Calculated properties

With ωB97M-V/SMD//B3LYP-D4, we obtain for the second intermediate in the aqueous cleavage of the Si-N bond of Si(NH2)2F-NHSiH3 (a cluster model of silicon nitride) by F⁻ (4 further explicit waters, etchant at 1 mol/L, associative path; at this point: adduct) a WBI of the Si–N bond to the leaving group of 0.75, an IAO net charge q(Si) of the central atom of 1.81 e, an IAO partial charge of the leaving nitrogen atom of -1.20 e and a Wiberg bond order of the new Si–O bond of 0.69.
Calculations on the second intermediate in the aqueous cleavage of the Si-N bond of Si(NH2)(OH)2-NHSiH3 (a cluster model of silicon nitride) by HF with H3O⁺ (3 further explicit waters, etchant at 1 mol/L, its parts already together, associative path; at this point: adduct) with ωB97M-V/SMD//B3LYP-D4 yield a WBI of the Si–N bond to the leaving group of 0.47, an IAO net charge q(Si) of the central atom of 1.89 e, an IAO partial charge of the leaving nitrogen atom of -0.94 e and a Wiberg bond order of the new Si–F bond of 0.59.